Calculated properties

We ran ωB97X-D3(BJ) on the gas-phase ligand exchange Rh(Me-amd)(CO)2 + Al(CH3)3 → Rh(CH3)(CO)2 + Al(Me-amd)(CH3)2 (Me-amd: N,N'-dimethylacetamidinate) and found that its Rh-C distance (new bond in the first product) is 2.04 Å, its Rh-C Mayer bond order (new bond in the first product) is 0.86, its Hirshfeld charge on the Rh in the first product is 0.23 e, its Al-N distance (new bond in the second product) is 1.94 Å, its Al-N Mayer bond order (new bond in the second product) is 1.28 and its Hirshfeld charge on the Al in the second product is 0.49 e. When a Ga atom (neighbours O at 1.88, 1.91, 1.91, 1.98 and 2.01 Å; nearest metal Zn at 2.83 Å; 4.62 Å from the defect) at an O vacancy (charge +1; the missing O was bonded to 3 Ga and 1 Zn; nearest metals Ga at 1.7 Å, Ga at 1.9 Å, Ga at 2.3 Å, Zn at 2.4 Å and Ga at 3.1 Å) in amorphous Ga-Zn oxide (Ga:Zn = 1:2) is calculated with DFT (r2SCAN) (remark: not checked against measurements; a learned potential made the glass; this method's Ga and In couplings were 30 to 70% too small in two measured radicals; the isotropic part lacks core polarization; this form is never the stable one in HSE06), the isotropic ⁶⁹Ga hyperfine coupling is 41.4 MHz, the principal ⁶⁹Ga hyperfine value (smallest in size) is 37.9 MHz, the principal ⁶⁹Ga hyperfine value (middle in size) is 39.0 MHz and the principal ⁶⁹Ga hyperfine value (largest in size) is 47.1 MHz. We ran r2SCAN on r2SCAN+rVV10 geometries on a C atom (in C3H8N; bonded to 2 H, N and C) of the adsorbed product of the step Zr(NEtMe)4 → Zr(NEtMe)3* + NEtMe* on bare, unpassivated (100) TiN (coverage 0.86 per nm²) (remark: the product may have lower forms) and found that its Bader charge of C (ground state) is 0.45 e. We ran hybrid DFT (HSE06) on an O vacancy in amorphous In-Ti oxide (In:Ti = 5:1) (mean over sites) (remark: a learned potential made the glass; not checked against measurements) and found that its lowest single-hop barrier (charge +2, the vacancy moves) is 0.54 eV. When the etch step HCl(g) → Cl (on 1 Zn) + H (on 1 S), with the surface's Zn-S parted (HCl splitting its H-Cl bond, starting over Zn and S) on bare zinc-blende ZnS(110) (1.22 nm² cell) is calculated with r2SCAN+rVV10, the zero-point correction to the activation barrier (from the adsorbed state) is -0.07 eV, the zero-point correction to the transition-state energy (relative to the separated reactants) is -0.04 eV, the zero-point correction to the adsorption energy before reaction is 0.04 eV and the zero-point correction to the reaction energy (from the separated reactants to the product) is 0.05 eV. We ran PBEsol + non-self-consistent spin-orbit coupling on rescaled r2SCAN geometries on a free-standing (01-11) slab, 1.17 nm thick, of Ta2N (P-3m1, #164) (15 atomic layers, both faces Ta-terminated and cut 0.18 Å above the next N layer) and found that its density of states at the Fermi level is 0.521 states/(eV atom). When [Sc(C3H2O4)2(H2O)2]⁻(aq) (octahedral, singlet, ligand bound by 4 carboxyl O; ligand, in any protonation state: malonate) is calculated with ωB97M-V/SMD//B3LYP-D4 with no outer waters, the HOMO energy is -9.950 eV, the LUMO energy (may be a diffuse state) is 0.618 eV, the continuum solvation energy is -392.1 kJ/mol and the dipole moment (about the center of mass) is 14.75 D. When the reaction CH3CH* → CH2CH* + H* on Al/Cu-terminated η2-CuAl(001) (axes b < c < a) is calculated with RPBE//rev-vdW-DF2, the activation barrier from the adsorbed reactant is 1.25 eV. We ran LAK with a full core hole on r2SCAN geometries on an O atom (neighbours Ga at 1.86 Å (which has 4 O), Ga at 1.94 Å (5 O), Zn at 2.05 Å (5 O), In at 2.36 Å (6 O); 2.26 Å from the defect) at an O vacancy (charge +2; the missing O was bonded to 1 In, 2 Ga and 1 Zn; nearest metals In at 2.3 Å, Ga at 2.3 Å, Ga at 2.4 Å, Zn at 2.9 Å and Ga at 3.0 Å) in amorphous indium gallium zinc oxide with an atomic ratio of In:Ga:Zn = 3:2:1 (remark: such values missed their lab check; a learned potential made the glass) and found that its shift of the onset of the O K-edge absorption (relative to the same atom without the defect) is -0.38 eV and its shift of the centroid of the O K-edge absorption (relative to the same atom without the defect) is -0.05 eV. When the gas-phase ion-pair formation e⁻ + TiPh(OMe)3 → Ti(OMe)3⁺ + Ph⁻ + e⁻ is calculated with ωB97M-V//ωB97X-D3(BJ) (remark: not checked against measurements), the thermochemical threshold energy at 0 K is 8.42 eV. When the 11 non-hydroxyl O atoms (those within 4 Å of the defect) at interstitial H (charge -1; as a hydroxyl; nearest metals Ga at 2.4 Å, Zn at 2.4 Å, Ga at 2.5 Å, Ga at 2.5 Å and In at 2.8 Å) in amorphous indium gallium zinc oxide with an atomic ratio of In:Ga:Zn = 1:4:1 is calculated with DFT (r2SCAN) (remark: not checked against measurements; a learned potential made the glass; metals trap two of the electrons, and in HSE06 such forms are almost never as stable as charge +1; without the cell's charged background, about 0.2 eV higher per unit of positive charge), the mean initial-state O 1s binding-energy shift (relative to the same atoms without the defect) is -0.14 eV. We ran r2SCAN on r2SCAN+rVV10 geometries on a Sb atom (in C4H12N2Sb; bonded to 2 N, and to Si of the surface) of the adsorbed product of the step Si-H* + Sb(NMe2)3 → Si-Sb(NMe2)2* + HNMe2 on Si(100)-(2×1), with one H on each dimer atom (coverage 0.85 per nm²) (remark: the product may have lower forms) and found that its Bader charge of Sb (ground state) is 1.10 e. When N on O's site next to Y on Zr's site in monoclinic ZrO2 (P21/c) (charge -1, spin 1/2, on the O site with 4 Zr at a mean 2.21 Å, about C1 symmetry, nucleus: Zr with 6 O at 2.07 to 2.25 Å and 1 N at 2.25 Å, 2.25 Å from the atom with the most spin) is calculated with hybrid DFT (HSE06) (remark: this charge is never the stable one; the isotropic part is numerically unsure by about 3 MHz; the isotropic part lacks core polarization), the principal ⁹¹Zr hyperfine value (smallest in size) is 9.38 MHz, the principal ⁹¹Zr hyperfine value (middle in size) is 10.1 MHz and the principal ⁹¹Zr hyperfine value (largest in size) is 12.0 MHz. We ran rev-vdW-DF2//r2SCAN+rVV10 on bare Rh(111) following sulfur adsorption, 8.0 × 10¹⁴ cm⁻² S added (0.75 nm² cell) (remark: r2SCAN+rVV10 missed its lab check on level shifts; r2SCAN+rVV10's magnetism here may be an artefact) and found that its work function is 5.04 eV and its change in work function from the unmodified surface is -0.40 eV. When a loss peak (mostly the antisymmetric deformation of CH3 bonded to Si) in the infrared difference spectrum (after less before, reacting groups only, field normal to the surface, 20 cm-1 line width) of the step O-SiMe3* + AlMe3 → O-AlMe2* + SiMe4 (earlier: SiMe3(NMe2) binds at O-H and loses NMe2 as HNMe2) on SiO2(101) (α-cristobalite, 4.9 single silanols/nm²) (1.6 nm² cell) is calculated with r2SCAN+rVV10 (remark: not checked against measurements; the product may have lower forms), the infrared intensity lost (per cell, as that of one line of the same height) is 5.8 km/mol. When the reaction Al-N-H* + TiCl4 → Al-N-TiCl3* + HCl (next cycle's ligand exchange; following N-H* + AlMe3 → N-AlMe2* + CH4 and then N-AlMe2* + NH3 → N-AlMe(NH2)* + CH4 and then N-AlMe(NH2)* + NH3 → N-Al(NH2)2* + CH4; the grafted Al is bonded to one N and two NH2 of the surface) on β-Si3N4(0001) (NH2: 6.0/nm², NH: 6.0/nm²) (1.50 nm² cell) is calculated with HSE06-D3(BJ)//r2SCAN+rVV10 (remark: not checked against measurements), the adsorption energy before reaction (negative if bound) is -2.29 eV, the reaction energy (from the separated reactants to the separated products) is -1.13 eV, the reaction energy (from the separated reactants to the adsorbed products, before desorption) is -1.45 eV and the desorption energy of the gaseous product is 0.33 eV. We ran r2SCAN ΔSCF on r2SCAN+rVV10 geometries on a Cl atom (bonded to Si, and to Mg of the surface; Cl-Si 2.11 Å, Cl-surface Mg 2.75 Å) of intact adsorbed SiHCl3 on bare, unpassivated (100) MgO (coverage 0.71 per nm²) (remark: its lab check passed, but had no case like this; a bond of the surface opens) and found that its core-level Cl 2p3/2 binding energy (from the vacuum level of the adsorbate-free surface, calibrated to one measured line) is 204.21 eV. We ran r2SCAN+rVV10 on monoclinic (P21/c) ZrO2 with Si on 3.12% of the cation sites and Sn on 3.12% of the cation sites (stress-free, one quasi-random Zr30SiSnO64 cell) and found that its mean Born effective charge of Si is 3.89 e, its mean Born effective charge of Zr is 5.28 e, its mean Born effective charge of Sn is 4.54 e and its mean Born effective charge of O is -2.61 e. We ran optB88-vdW on rev-vdW-DF2 geometries on an ordered monolayer of the carboxylic acid C12H22O2 (R-COOH → RCOO* + ½ H2, R = undec-10-enyl) on bare Pt(111) (5 molecules per nm², 1 per cell) (remark: not checked against measurements) and found that its reaction energy per molecule (from the uncoated surface and the gas, negative if favourable) is -1.48 eV. When an m-ZrO2 (-111) slab in vacuum (P21/c, 6 cation layers) (with 2 H2O taken up on each face, doped with 1 Al for Zr and 1 interstitial H per 44 Å² cell, dopants in the middle layers) is calculated with one-shot HSE06 on r2SCAN+rVV10 orbitals and geometries (remark: not checked against measurements; sensitive to the arrangement of H; the k-mesh can miss a band edge), the ionisation energy (face with the higher vacuum level) is 7.35 eV, the ionisation energy (face with the lower vacuum level) is 7.10 eV, the electron affinity (face with the higher vacuum level) is 2.03 eV, the electron affinity (face with the lower vacuum level) is 1.78 eV and the calculated band gap (counting any surface states) is 5.32 eV. We ran LAK on r2SCAN geometries on an O atom (bonded to 4 Ga at 1.86 to 2.30 Å) in amorphous oxide of In and Ga in the atomic ratio 1:5 (defect-free, quenched sample 4) (remark: such values missed their lab check; a learned potential made the glass) and found that its quadrupole coupling C_Q of ¹⁷O is -2.95 MHz. When interstitial Ir in amorphous Nb2O5 (charge +2, Fermi level at mid-gap, mean over cells' lowest sites) is calculated with PBEsol on r2SCAN geometries (remark: not checked against measurements; a learned potential made the glass; charge or spin leaves the guest in some cells; the glass settled further in some cells), the solution energy (against bulk Ir) is 2.29 eV and the solution energy (against a free Ir atom) is -6.08 eV. We ran r2SCAN+rVV10 on the reaction C2H5* → C2H5(g) (desorption of a radical) at a surface Ga atom on otherwise adsorbate-free GaP(110) surface (a neighbouring P bears nothing, 1.25 nm² cell) and found that its length of the Ga-C bond before it breaks is 1.97 Å. When Pd_i in HfZrO4 (P-1, #2) (an ordered alloy) is calculated with DFT (r2SCAN) (remark: the spin is unsure; a lower state may be missing), the unpaired electrons (charge +3) is 1, the unpaired electrons (charge +2) is 0.0, the unpaired electrons (charge +1) is 1, the unpaired electrons (charge 0) is 0.0, the unpaired electrons (charge -2) is 0.0 and the unpaired electrons (charge -3) is 1.